When a sheet of AgP2BiSe6 (-3% biaxial strain in its plane) is calculated with PW91 (remark: doubtful), the electron affinity is 4.11 eV. We ran LDA on a two-dimensional structure of Sn3BiSb5Te12 and found that its electron affinity is 4.60 eV. When a sheet of Ga4N3Cl3 (-1% uniaxial strain along a shortest lattice vector) is calculated with LDA (remark: doubtful), the electron affinity is 4.45 eV. We ran PBE on a two-dimensional structure of HfSSe (uniaxial ε = +0.8% along the shortest lattice translation) and found that its electron affinity is 5.02 eV. We ran PBEsol on a two-dimensional structure of Hf4Se3S5 (+2.4% in-plane biaxial strain) and found that its electron affinity is 5.14 eV. We ran HSE06 on a two-dimensional structure of SnSe2 (+6% in-plane biaxial strain) and found that its electron affinity is 5.27 eV. When a two-dimensional structure of CaZnCl4 is calculated with PBE, the electron affinity is 3.75 eV. When a two-dimensional structure of InS is calculated with PBEsol, the electron affinity is 3.75 eV. When a two-dimensional structure of ScGe2SbS5 (uniaxial ε = -2% along the shortest lattice translation) is calculated with r²SCAN (remark: doubtful), the electron affinity is 5.57 eV. When a two-dimensional structure of BiSbS3 (+3% in-plane biaxial strain) is calculated with SCAN (remark: doubtful), the electron affinity is 5.65 eV. We ran LDA on a two-dimensional structure of GeSnO2 and found that its electron affinity is 2.84 eV. We ran PBEsol on a two-dimensional structure of As4Se4BrClI2 (remark: doubtful: the k-points may have missed a band edge, or a crossing of bands) and found that its electron affinity is 4.13 eV.